Computed values

Within r2SCAN+rVV10, a regular Si-O bond near the interface of SiO2 on Si(001) (0.7 Å into the amorphous SiO2 from interface 1, total charge 0, reaction: Si-O + NH3 → Si-NH2 + H-O) (remark: one path at one site in one model; the bonds that change differ from those named; not checked against measurements) is found to have an EIS relative to neutral site + NH₃(g) of -0.66 eV and an energy of the reaction-path end point relative to the neutral site and NH₃ at infinite separation of 0.98 eV.
an O vacancy near the interface of SiO2 on Si0.75Ge0.25(001) strained to Si (5.7 Å into the amorphous SiO2 from interface 1, total charge 0, reaction: Si-Si + NH3 → Si-NH2 + H-Si) was studied in r2SCAN+rVV10 (remark: one path at one site in one model; an end point may not be fully relaxed; may include a change elsewhere in the stack; not checked against measurements), where its EIS relative to neutral site + NH₃(g) equals -0.62 eV, its apparent reaction barrier measured from the isolated neutral site and gaseous NH₃ equals 0.58 eV and its energy of the reaction-path end point relative to the neutral site and NH₃ at infinite separation equals -1.63 eV.
Within HISS, an O vacancy near the interface of SiO₂ on 4H-SiC, polar (0001)/(000-1) faces (3.5 Å into the amorphous SiO2 from interface 1, the Si face, (0001), of 4H-SiC against SiO2, total charge 0, reaction: Si-Si + NH3 → Si-NH2 + H-Si) (remark: one path at one site in one model; the bonds that change differ from those named; not checked against measurements) is found to have an EIS relative to neutral site + NH₃(g) of -0.49 eV and an energy of the reaction-path end point relative to the neutral site and NH₃ at infinite separation of -1.08 eV.